DFT results

WO<sub>3</sub> in P2<sub>1</sub>/c, monoclinic | DFT (r2SCAN) | E<sub>form</sub> -2.31 eV/atom; vs measured: WO3 (monoclinic, P21/c): formation enthalpy -842.7 kJ/mol (298 K)
(111) Ni<sub>7</sub>RhSi<sub>16</sub> surface in Fm-3m, cubic, no spin | DFT (r2SCAN) | γ<sub>surf</sub> 1.11 J/m²
NaCdSbS<sub>3</sub> in C2/c, monoclinic | DFT (r2SCAN) | bulk modulus 23 GPa
Al5Sb3Te3 in Cm | DFT (r2SCAN) | bulk modulus 40 GPa
Li<sub>2</sub>CaGeSe<sub>4</sub> in I-42m, tetragonal | HSE06+D3 | E<sub>form</sub> -1.26 eV/atom
Y<sub>2</sub>ZrN<sub>3</sub> in P-3m1, trigonal | DFT (PBEsol) | G 148 GPa | Young modulus 357 GPa
Sr<sub>5</sub>Pt<sub>2</sub>Zn<sub>5</sub> in Cmcm, orthorhombic, v<sub>Zn</sub><sup>0</sup> defect, Zn-rich | DFT (r2SCAN) | formation energy 0.75 eV
HfGaGe in Cmcm | DFT (r2SCAN) | mean atomic volume 17.6 Å³ per atom
Zn<sub>2</sub>TeSe in P-4m2, tetragonal | r2SCAN+rVV10 | ρ<sub>calc</sub> 5.56 g/cm^3 | energy relative to competing phases 25 meV per atom | cohesive energy per atom 2.80 eV/atom
Nd<sub>5</sub>Se<sub>4</sub> in R-3m, rhombohedral | DFT (r2SCAN) (remark: 4f levels left out) | theoretical bandgap 0.00 eV
(01-12) Sr<sub>3</sub>PbNiO<sub>6</sub> surface in R-3c, rhombohedral | DFT (r2SCAN) | ionization potential 4.28 eV
(113) HfAu<sub>9</sub> surface in C2/m, monoclinic | PET-MAD, on structures that it relaxed and DFT didn't (remark: on (113), O next to Hf, H to Au and Hf) | MLIP activation barrier E<sub>a</sub> for dissociation of adsorbed H<sub>2</sub>O at MLIP-optimized geometries 0.54 eV | transition-state energy for H<sub>2</sub>O dissociation (MLIP energies and geometries) -0.74 eV | MLIP energy of adjacent coadsorbed H<sub>2</sub>O fragments (MLIP-relaxed structures) -1.74 eV
Cs2NaGdCl6 in Fm-3m | DFT (r2SCAN) | mean atomic volume 31.5 Å³ per atom
HfTi<sub>3</sub>N<sub>2</sub> in Amm2, orthorhombic | DFT (r2SCAN) | ρ<sub>calc</sub> 7.39 g/cm^3 | energy relative to competing phases 27 meV per atom | DOS at E<sub>F</sub> 0.46 per eV per atom
(110) Heusler Co<sub>2</sub>TiGe surface | DFT (r2SCAN) | γ<sub>surf</sub> 2.20 J/m²
Ba<sub>3</sub>CoNb<sub>2</sub>O<sub>9</sub> in P-3m1, trigonal | DFT (r2SCAN) | E<sub>form</sub> -2.96 eV/atom
Fe<sub>5</sub>Ga<sub>3</sub>Ge<sub>2</sub> in Cmcm, orthorhombic | DFT (r2SCAN) | G 69 GPa | Young modulus 174 GPa
CoNi7Si8 in P-1, dilute Al solute | DFT (r2SCAN) | dissolution energy of aluminum -0.41 eV | ΔH<sub>sol</sub>(Al) at saturation 0.34 eV | relaxation volume of the Al solute 1.6 Å³
tetragonal Cd4TeSeS2 (110) in I-42m | r2SCAN+rVV10 | electron affinity at the semilocal level 4.82 eV | semilocal ionization energy 5.91 eV
Rb<sub>2</sub>CN<sub>2</sub> in C2/m, monoclinic | the study of doping limits (r2SCAN, against HSE06's band edges) | n-type doping limit (E<sub>CBM</sub> − E<sub>F</sub>) 0.813 eV | p-type doping limit above the VBM 1.31 eV
Hf<sub>3</sub>N in R-3c, rhombohedral, isolated Sb solute atom | DFT (r2SCAN) | solution energy of Sb on the N site 2.60 eV | E<sub>sol</sub>(Sb_N) at the solubility limit 4.19 eV | Sb_N defect relaxation volume ΔV<sub>rel</sub> 27.6 Å³
Er<sub>3</sub>Cu<sub>4</sub>Si<sub>4</sub> in Immm, orthorhombic | DFT (r2SCAN) | G 87 GPa | Young modulus 210 GPa
HfTaAl<sub>6</sub> in P4/mmm, tetragonal | DFT (PBEsol) | mean atomic volume 16.2 Å³ per atom
Ag3NiO6 in P2/m | DFT (r2SCAN) | largest local moment 0.41 Bohr magnetons | saturation magnetic polarisation J<sub>s</sub> 0.21 T | modulus of the electron spin polarization P(E<sub>F</sub>) 5 %
10H-SiC in P3m1 | DFT (r2SCAN) | theoretical bandgap 2.37 eV; vs measured: SiC (hexagonal, P63mc): band gap 3.26 eV
ZrO<sub>2</sub> in Pca2<sub>1</sub>, orthorhombic | DFT (r2SCAN) | ρ<sub>calc</sub> 5.98 g/cm^3 | energy relative to competing phases 17 meV per atom | cohesive energy per atom 7.50 eV/atom; vs measured: ZrO2 (phase not stated): density 5.89 g/cm³, cohesive energy 7.573 eV per atom (heats of formation)
(110) NaTl<sub>3</sub>Se<sub>4</sub> surface in P4/mcc, tetragonal | r2SCAN+rVV10 (remark: may be polar) | γ<sub>surf</sub> 0.60 J/m²
ScNiSi3 in Cmmm | DFT (r2SCAN) | bulk modulus 135 GPa
BaCaV2O7 in P21/c | r2SCAN+U | net spin moment 0.00 μB/atom
Y2GeO5 in C2/c | DD-r2SCANH with spin-orbit coupling | DD-r2SCANH minimum direct gap minus fundamental gap 0.00 eV
ZrTaNi<sub>6</sub> in Pmma, orthorhombic | DFT (r2SCAN) | E<sub>form</sub> -0.38 eV/atom
BaNi2Ge in Pmmn | DFT (r2SCAN) | theoretical bandgap 0.00 eV